DFT results

rock salt ZnO with Mg on 50% of the cation sites, stress-free, one quasi-random Zn24Mg24O48 cell by DFT (r2SCAN) (remark: not checked against measurements) => lattice constant a 4.237 Å
wurtzite AlN containing 50 at.% gallium relative to total cations, zero pressure, one Al24Ga24N48 SQS by DFT (r2SCAN) => lattice constant a 3.144 Å, unit-cell dimension along the c axis 5.090 Å
layered hexagonal phase of AlN with a scandium cation fraction of 8.33%, constrained to stay flat, lattice-matched in plane to wurtzite (0001), biaxially strained by -2%, one SQS supercell (Al44Sc4N48) by DFT (r2SCAN) (remark: not checked against measurements) => lattice constant a 3.082 Å, unit-cell dimension along the c axis 4.553 Å
Na/Y co-substituted wurtzite ZnO with cation-site fractions of 8.33% Na and 8.33% Y, zero pressure, one Zn40Na4Y4O48 SQS by DFT (LDA) (remark: not checked against measurements) => lattice constant a 3.269 Å, unit-cell dimension along the c axis 5.156 Å
ZrO2 (polar orthorhombic, No. 29) doped with Ta on 12.5% of cation sites and N on 6.25% of anion sites, zero pressure, one Zr28Ta4O60N4 SQS by r2SCAN+rVV10 (remark: not checked against measurements) => lattice constant a 5.257 Å, lattice constant b 5.038 Å, unit-cell dimension along the c axis 5.072 Å
Ta2N (P-3m1, trigonal) by DFT-PBEsol => a 3.078 Å, length of lattice vector c 4.8244 Å; vs lab value: a = 3.048, c = 4.918 Å (Mo2C type, pseudohexagonal)
B/Gd co-substituted wurtzite AlN with cation-site fractions of 4.17% B and 4.17% Gd, zero pressure, one Al44B2Gd2N48 SQS by DFT (r2SCAN) (remark: not checked against measurements) => lattice constant a 3.116 Å, unit-cell dimension along the c axis 4.989 Å
W-doped polar orthorhombic (Pca2_1) HfO2 with W on 12.5% of the cation sites and compensating vacancies on 6.25% of the cation sites, zero pressure, one Hf26W4O64 SQS by hybrid DFT (HSE06) (remark: not checked against measurements) => lattice constant a 5.309 Å, lattice constant b 5.012 Å, unit-cell dimension along the c axis 5.078 Å
NiAs-type PtSb (P63/mmc) by RPBE => a 4.254 Å, length of lattice vector c 5.589 Å; vs lab value: a = 4.13, c = 5.482 Å (NiAs type)
Pca2_1 Hf0.5Zr0.5O2:Al with 6.25% Al on the cation sublattice and 1.56% compensating plus 3.12% uncompensated V_O on the O sublattice, zero pressure, one Hf15Zr15Al2O61 SQS by hybrid DFT (HSE06) (remark: not checked against measurements) => lattice constant a 5.225 Å, lattice constant b 5.016 Å, unit-cell dimension along the c axis 5.044 Å
rutile TiO2 with 1 Mg for Ti and 1 O vacancy in 8 formula units, lowest arrangement found, (110) film clamped to the lattice of IrO2, space group Cm, the ideal rutile cell's axes a ≤ b by DFT-PBEsol (remark: not checked against measurements; for one orientation of the dopants; its symmetry isn't settled) => a 4.495 Å, lattice parameter b 4.495 Å, length of lattice vector c 3.155 Å, volume per f.u. 31.85 Å^3, maximum deviation of the cell angles from 90° 2.2 deg
zinc blende GaN co-doped with 12.5% Sr and 12.5% Ti on the cation sites, zero pressure, one Ga36Sr6Ti6N48 SQS by DFT-PBEsol (remark: not checked against measurements) => lattice constant a 4.629 Å
ZB Al0.67Sc0.33N containing 12.5% lutetium (cation basis), zero pressure, one Al26Sc16Lu6N48 SQS by DFT (r2SCAN) (remark: not checked against measurements) => lattice constant a 4.628 Å
rock salt AlN with Mg on 25% of the cation sites and Zr on 25% of the cation sites, stress-free, one quasi-random Al24Mg12Zr12N48 cell by DFT-PBEsol (remark: not checked against measurements) => lattice constant a 4.291 Å
zincblende Al0.75Sc0.25N with 18.8% Hf and 6.25% charge-compensating vacancies on the cation sublattice, zero pressure, one Al24Sc12Hf9N48 SQS by DFT (LDA) (remark: not checked against measurements) => lattice constant a 4.561 Å
ZB Ga0.75Sc0.25N containing 2.08% lutetium (cation basis), zero pressure, one Ga35Sc12LuN48 SQS by DFT-PBEsol (remark: not checked against measurements) => lattice constant a 4.598 Å